Simulation summary

Compound  Symmetry  Case  Functional  Remark  Result
PtNi₃ (010)  Pmmm, no. 47  terminated by 2 Ni, with NiPt beneath  r2SCAN meta-GGA  -  vacuum work function 4.85 eV
silver dimolybdate (Ag₂Mo₂O₇)  P-1, no. 2  N_O center, Wyckoff position 2i (0.14, 0.75, 0.84), chemical potentials set by the decomposition products  r2SCAN with HSE06 band edges  -  ΔHf (EF = E_VBM + Eg/2) 3.70 eV
red zinc diphosphide  -  O_P center, 8b position, fractional coordinates 0.01, 0.02, 0.37  HSE06 hybrid DFT  -  transition level ε(1+/0) measured from the VBM 1.22 eV; transition level ε(1+/0) measured down from the CBM 0.92 eV; transition level ε(0/1−) measured from the VBM 1.28 eV; transition level ε(0/1−) measured down from the CBM 0.87 eV
(Bi₀.₃₆₆₅Sb₀.₆₃₃₅)₂Te₃  R-3m, no. 166  random solid solution  r2SCAN+rVV10  -  mixing energy 1.4 meV/atom; regular-solution coefficient of the mixing energy 0.015 eV per shared site; calculated density 6.81 g/cm³; volume in excess of the Vegard's law prediction 0.0 %
WAcTmO₆  P312, no. 149  Gd_Ac center  r2SCAN with HSE06 band edges  further charges may be stable  non-4f unpaired-electron count for net charge +2 0.00; non-4f unpaired-electron count for net charge +1 1; non-4f unpaired-electron count for net charge 0 0.00
calcium gallogermanate (Ca₃Ga₂Ge₄O₁₄)  C2, no. 5  (20-1) surface plane, O-terminated, with Ca and O beneath, from the bulk band edges  HSE06 hybrid DFT  -  electron affinity 2.33 eV
ordered In₀.₂₅Al₀.₇₅As (110)  P-43m, no. 215  As-terminated, with 2 Al beneath and, on the other side, InAlAs₂-terminated, with As beneath  r2SCAN meta-GGA  -  averaged surface energy E_surf 0.76 J m-2; bulk CBM minus lowest unoccupied surface-state energy 0.50 eV; mean tensile surface stress averaged over in-plane directions 0.6 N/m
W₂GaLiO₈  P2/c, no. 13  Tb_Li center  DD-RSH-CAM  4f levels left out  transition level ε(2+/1+) measured from the VBM 4.32 eV; transition level ε(2+/1+) measured down from the CBM 1.58 eV; transition level ε(1+/0) measured from the VBM 4.89 eV; transition level ε(1+/0) measured down from the CBM 1.01 eV